Calculated properties

r²SCAN + spin-orbit coupling predicts that Cu2CdSiSeS3 (space group Cm) (remark: The undoped crystal's own electrons and holes change the coefficient by 10 μV/K or more up to 10¹⁸ per cm³ at 900 K, and the second set's often at heavier doping and lower temperature too. Those values hang on the gap, and on giving electrons and holes the same relaxation time. r2SCAN usually makes a gap too narrow. HSE06 gives these bands a gap of 2.08 eV) has a undoped conductivity over relaxation time (best conducting, 900 K) of 0.0052 ×10¹⁸ per Ω m s, a undoped conductivity over relaxation time (second, 900 K) of 0.0048 ×10¹⁸ per Ω m s and a undoped conductivity over relaxation time (third, 900 K) of 0.0042 ×10¹⁸ per Ω m s.